DFT results

MACE-MPA-0 (machine-learned potential) predicts that MoAg₂Cu (space group I4/mmm) has a shear modulus (Hill average) of 38.22 GPa, a Young's modulus (Hill average) of 104.5 GPa, an elastic constant C11 of 155.9 GPa, an elastic constant C12 of 128.9 GPa, an elastic constant C13 of 114.3 GPa and an elastic constant C33 of 151.2 GPa.
PET-OMAD-S (machine-learned potential) gives BVO4 (space group I41/amd) a shear modulus (Hill average) of 161.7 GPa, a Young's modulus (Hill average) of 404.5 GPa, an elastic constant C11 of 495.4 GPa, an elastic constant C12 of 62.07 GPa, an elastic constant C13 of 195.0 GPa and an elastic constant C33 of 600.8 GPa.